First-principles data

ωB97M-V/SMD//B3LYP-D4 run on aqueous Si-N bond scission in Si(NH₂)₃-N(SiH₃)₂ (a cluster representing silicon nitride) by H₃PO₄ in the presence of H₃O⁺, 3 further explicit waters, etchant at 1 mol/L, its parts already together, associative path (remark: this method missed its lab check; in ωB97M-V/SMD it lies below a neighboring minimum, so is no barrier from that side) finished: ΔG(separated reactants → TS2) at 25 °C (H transfer) = -74.2 kJ mol⁻¹
r²SCAN-D4/SMD//B3LYP-D4 run on aqueous cleavage of the Si-O bond of Si(OH)2-O in the ring Si(OH)2O(SiH2O)4 (a cluster model of SiO2) by HF with H3PO4, 3 further explicit waters, etchant at 1 mol/L, its parts already together, associative path (remark: this method missed its lab check; in ωB97M-V/SMD it lies below a neighboring minimum, so is no barrier from that side) finished: ΔG(separated reactants → TS2) at 25 °C (H transfer) = 17.7 kJ mol⁻¹
PBE0-D3(BJ)/SMD//B3LYP-D4 run on aqueous cleavage of the B-O bond of BF2-OSi(OH)3 (a cluster model of borosilicate glass) by HO2⁻ (keeping its O-O bond), 3 further explicit waters, etchant at 1 mol/L, associative path (remark: this method missed its lab check; in ωB97M-V/SMD it lies below a neighboring minimum, so is no barrier from that side) finished: ΔG(separated reactants → TS2) at 25 °C (H transfer) = -51.8 kJ mol⁻¹
ωB97M-V/C-PCM//B3LYP-D4 run on Si-Si bond rupture of SiF₂-Si under attack by HF (with H₃O⁺) in aqueous solution, on an edge of a ten-atom cage of silicon with H caps, as on a (100) face (cluster model), 3 further explicit waters, etchant at 1 mol/L, its parts already together, associative path (remark: this method missed its lab check; no saddle was found, so a constrained structure stands in for it) finished: Gibbs free energy ΔG at 25 °C of the second transition state, in which the Si–Si bond breaks, referenced to infinitely separated reactants = 127.5 kJ mol⁻¹
LC-ωPBE-D3(BJ)/SMD//B3LYP-D4 run on Ti-N bond breaking by aqueous NH₃ etchant on surface-oxidized Ti nitride (surface cluster model Ti(OH)₃-NHTi(OH)₃), 3 further explicit waters, etchant at 1 mol/L, a path on which the metal first binds the new group (remark: this method missed its lab check; no saddle was found, so a constrained structure stands in for it; includes the metal's uptake of water; the metal may hold too few waters; forms with a further bridge, which can be much lower, were left out) finished: Gibbs free energy of TS2 (Ti–N bond cleavage) relative to the separated reactants at 25 °C = -10.8 kJ mol⁻¹
DLPNO-CCSD(T)/CBS//B3LYP-D4 plus ωB97M-V/SMD solvation run on rupture of the Si-N bond between SiF₂ and NH in ring SiF₂NH(SiH₂NH) (cluster model of silicon nitride) by HF with H₃O⁺ in water, 3 further explicit waters, etchant at 1 mol/L, its parts already together, associative path (remark: this method missed its lab check; in ωB97M-V/SMD it lies below a neighboring minimum, so is no barrier from that side; a structure keeps a stray imaginary mode) finished: Gibbs free energy of TS2 (Si–N bond cleavage) relative to the separated reactants at 25 °C = -88.4 kJ mol⁻¹
ωB97M-V/SMD//B3LYP-D4 run on oxidation of the Si–C bond in low-k OSG (modeled as a Si(OH)₂F-CH₃ cluster) by H₂SO₅ in water, 3 further explicit waters, etchant at 1 mol/L, its parts already together, multistep oxidation (remark: this method missed its lab check; probably too high, as this functional overestimates saddles with a long O-O bond) finished: relative Gibbs free energy of transition state 2 vs. separated reactants, C–O bond forming, Si–C and O–O bonds breaking and H transfer, at 25 °C = 147.0 kJ mol⁻¹
ωB97M-V/C-PCM//B3LYP-D4 run on the aqueous cleavage of the Si-N bond of Si(NHSiH3)2(NH2)-NH2 (a cluster model of silicon nitride) by water (helped by NH3), 3 further explicit waters, etchant at 1 mol/L, associative path (remark: this method missed its lab check; in ωB97M-V/SMD it lies below a neighboring minimum, so is no barrier from that side) finished: Gibbs free energy of TS2 (2 H transfers) relative to the separated reactants at 25 °C = 73.2 kJ mol⁻¹, Gibbs free energy of TS3 (Si-N bond cleavage) relative to the separated reactants at 25 °C = 10.7 kJ mol⁻¹
ωB97M-V/C-PCM//B3LYP-D4 run on aqueous cleavage of the Si-C bond of Si(OH)-CH2 at a corner of the cage Si4(CH2)6, whose other corners bear H (a cluster model of SiC) by water, 3 further explicit waters, in pure water, dissociative path (remark: this method missed its lab check; no saddle was found, so a constrained structure stands in for it) finished: Gibbs energy of the Si–O bond-forming transition state (TS2) at 25 °C measured from the reactants at infinite separation = 115.7 kJ mol⁻¹
ωB97M-V/C-PCM//B3LYP-D4 run on the aqueous cleavage of the Si-C bond of Si(OH)3-CH3 (a cluster model of a low-k organosilicate) by acid hydrolysis with H3O⁺, 1 further explicit water, etchant at 1 mol/L, dissociative path (remark: this method missed its lab check; in ωB97M-V/SMD it lies below a neighboring minimum, so is no barrier from that side; with so few waters the separated reactants lie too high, so the etchant seems too reactive) finished: ΔG(separated reactants → TS2) at 25 °C (H transfer) = 118.9 kJ mol⁻¹
ωB97M-V/C-PCM//B3LYP-D4 run on aqueous cleavage of the Si-C bond of SiF₃-CH₂Cl (a cluster model of a low-k film, as made or after a plasma) by water, 3 further explicit waters, in pure water, associative path (remark: this method missed its lab check; in ωB97M-V/SMD it lies below a neighboring minimum, so is no barrier from that side) finished: ΔG(separated reactants → TS2) at 25 °C (H transfer) = 21.1 kJ mol⁻¹
ωB97M-V/C-PCM//B3LYP-D4 run on Si–O bond cleavage in Si(OH)F₂-OH by F⁻ in aqueous solution, 3 further explicit waters, etchant at 1 mol/L, associative path (remark: this method missed its lab check; in ωB97M-V/SMD it lies below a neighboring minimum, so is no barrier from that side) finished: Gibbs free energy of TS2 (2 H transfers) relative to the separated reactants at 25 °C = 53.8 kJ mol⁻¹, Gibbs free energy of TS3 (Si-O bond cleavage and H transfer) relative to the separated reactants at 25 °C = 55.6 kJ mol⁻¹
ωB97M-V/C-PCM//B3LYP-D4 run on aqueous cleavage of the In-O bond of In(OH)2(H2O)-OSn(OH)3 (a cluster model of an oxide of In, Ga, Zn or Sn, such as IGZO or ITO) by oxalic acid, 3 further explicit waters, etchant at 1 mol/L, a path on which the metal first binds the new group (remark: this method missed its lab check; no saddle was found, so a constrained structure stands in for it; includes the metal's uptake of water; the metal may hold too few waters; forms with a further bridge, which can be much lower, were left out) finished: Gibbs energy of the In–O bond-forming transition state (TS2) at 25 °C measured from the reactants at infinite separation = -73.0 kJ mol⁻¹
PBE0-D3(BJ)/SMD//B3LYP-D4 run on reaction in water of the OH⁻ anion with the silicon nitride model compound SiF₃-N(SiH₃)₂ to break the Si–N bond, 6 further explicit waters, etchant at 1 mol/L, associative path (remark: this method missed its lab check; in ωB97M-V/SMD it lies below a neighboring minimum, so is no barrier from that side) finished: Gibbs energy of the Si–O bond-forming transition state (TS2) at 25 °C measured from the reactants at infinite separation = -24.7 kJ mol⁻¹, fourth transition-state free energy with respect to infinitely separated reactants (silicon–nitrogen bond cleavage, 25 °C) = -48.5 kJ mol⁻¹
PBE0-D3(BJ)/SMD//B3LYP-D4 run on the aqueous cleavage of the Zr-N bond of Zr(OH)3-NHZr(OH)3 (a cluster model of the oxidised surface of a nitride of Zr) by HCl, 3 further explicit waters, etchant at 1 mol/L, its parts already together, a path on which the metal first binds the new group (remark: this method missed its lab check; includes the metal's uptake of water; the metal may hold too few waters; forms with a further bridge, which can be much lower, were left out) finished: Gibbs free energy of TS2 (Zr–N bond cleavage) relative to the separated reactants at 25 °C = -113.6 kJ mol⁻¹
ωB97M-V/SMD//B3LYP-D4 run on aqueous Si-Ge scission with F⁻ as the etching species (Si(GeH₃)(OH)₂-GeH₃ cluster for SiGe), no further explicit waters, etchant at 1 mol/L, associative path (remark: this method missed its lab check; in ωB97M-V/SMD it lies below a neighboring minimum, so is no barrier from that side; with so few waters the separated reactants lie too high, so the etchant seems too reactive) finished: Gibbs free energy of TS2 (Si–Ge bond cleavage) relative to the separated reactants at 25 °C = -58.5 kJ mol⁻¹
DLPNO-CCSD(T)/CBS//B3LYP-D4 plus ωB97M-V/SMD solvation run on the aqueous cleavage of the Si-Si bond of SiHF2-SiH3 (a cluster model of silicon) by NH2O⁻, 3 further explicit waters, etchant at 1 mol/L, associative path (remark: this method missed its lab check; in ωB97M-V/SMD it lies below a neighboring minimum, so is no barrier from that side) finished: Gibbs energy of the Si–O bond-forming transition state (TS2) at 25 °C measured from the reactants at infinite separation = -9.3 kJ mol⁻¹, ΔG(TS3, H transfer) vs. separated reactants at 25 °C = -1.3 kJ mol⁻¹
ωB97M-V/SMD//B3LYP-D4 run on neutral aqueous hydrolysis of GaCl₂(H₂O)–AsH₂ (a cluster mimicking GaAs) at the Ga–As bond, 3 further explicit waters, in pure water, hydrolysis (remark: this method missed its lab check; in ωB97M-V/SMD it lies below a neighboring minimum, so is no barrier from that side; includes the metal's uptake of water; the metal may hold too few waters) finished: Gibbs free energy of TS2 (Ga–As bond cleavage) relative to the separated reactants at 25 °C = 28.0 kJ mol⁻¹
r²SCAN-D4/SMD//B3LYP-D4 run on the aqueous cleavage of the Zn-O bond of Zn(OH)(H2O)2-OZn(OH)(H2O)2 (a cluster model of an oxide of In, Ga, Zn or Sn, such as IGZO or ITO) by oxalic acid, 3 further explicit waters, etchant at 1 mol/L, a path on which the metal first binds the new group (remark: this method missed its lab check; no saddle was found, so a constrained structure stands in for it; includes the metal's uptake of water; the metal may hold too few waters; forms with a further bridge, which can be much lower, were left out) finished: Gibbs energy of the Zn–O bond-forming transition state (TS2) at 25 °C measured from the reactants at infinite separation = -84.1 kJ mol⁻¹
PBE0-D3(BJ)/SMD//B3LYP-D4 run on HF-assisted oxidation by H₂O₂ in water of the Ge-Si bond in a Ge(OH)₃-SiH₃ cluster representing SiGe, 3 further explicit waters, etchant at 1 mol/L, its parts already together, multistep oxidation (remark: this method missed its lab check; no saddle was found, so a constrained structure stands in for it) finished: Gibbs free energy of TS2 (Ge–Si bond cleavage) relative to the separated reactants at 25 °C = 32.8 kJ mol⁻¹
r²SCAN-D4/SMD//B3LYP-D4 run on Si–N bond cleavage in Si(NH₂)₂(OH)-NHSiH₃ (silicon nitride cluster model) via acid hydrolysis with aqueous H₃O⁺, 4 further explicit waters, etchant at 1 mol/L, associative path (remark: this method missed its lab check; in ωB97M-V/SMD it lies below a neighboring minimum, so is no barrier from that side) finished: ΔG(separated reactants → TS2) at 25 °C (H transfer) = -24.0 kJ mol⁻¹, Gibbs free energy change at 25 °C from the separated reactants to the third transition state (2 H transfers) = -26.6 kJ mol⁻¹
r²SCAN-D4/SMD//B3LYP-D4 run on the aqueous cleavage of the Ge-Ge bond of GeH2(GeH3)-GeH3 (a cluster model of germanium) by water, 6 further explicit waters, in pure water, direct path with no adduct (remark: this method missed its lab check; in ωB97M-V/SMD it lies below a neighboring minimum, so is no barrier from that side) finished: ΔG(separated reactants → TS2) at 25 °C (H transfer) = 141.5 kJ mol⁻¹
ωB97M-V/SMD//B3LYP-D4 run on the aqueous cleavage of the Si-Ge bond of SiH2(GeH3)-GeH3 (a cluster model of SiGe) by HF, 6 further explicit waters, etchant at 1 mol/L, associative path (remark: this method missed its lab check; no saddle was found, so a constrained structure stands in for it) finished: Gibbs free energy of TS2 (Si–Ge bond cleavage) relative to the separated reactants at 25 °C = 87.2 kJ mol⁻¹
PBE0-D3(BJ)/SMD//B3LYP-D4 run on cleavage of Si-O in Si(CH₂OH)(OH)₂-OSiH₃ by the HF/H₃O⁺ pair in water, Si(CH₂OH)(OH)₂-OSiH₃ being a cluster model of either a low-k film or a silane monolayer, 3 further explicit waters, etchant at 1 mol/L, its parts already together, associative path (remark: this method missed its lab check; in ωB97M-V/SMD it lies below a neighboring minimum, so is no barrier from that side) finished: ΔG(separated reactants → TS2) at 25 °C (H transfer) = 38.7 kJ mol⁻¹, Gibbs free energy of TS3 (Si-O bond cleavage) relative to the separated reactants at 25 °C = 28.7 kJ mol⁻¹
ωB97M-V/C-PCM//B3LYP-D4 run on silicon nitride wet-etch step in which H2O cleaves the Si-N bond of the model cluster Si(NH₂)₃-NH₂ in aqueous solution, 1 further explicit water, in pure water, associative path (remark: this method missed its lab check; in ωB97M-V/SMD it lies below a neighboring minimum, so is no barrier from that side) finished: Gibbs free energy of TS2 (Si–N bond cleavage) relative to the separated reactants at 25 °C = 3.1 kJ mol⁻¹
ωB97M-V/SMD//B3LYP-D4 run on aqueous Si–N bond cleavage in Si(NHSiH₃)₂F-NHSiH₃ (Si3N4 cluster model) by H2O with the assistance of H₃PO₄, 3 further explicit waters, etchant at 1 mol/L, associative path (remark: this method missed its lab check) finished: ΔG(separated reactants → TS2) at 25 °C (H transfer) = 35.8 kJ mol⁻¹, G_rel of intermediate 2 (adduct, 25 °C, reference: reactants at infinite separation) = 8.3 kJ mol⁻¹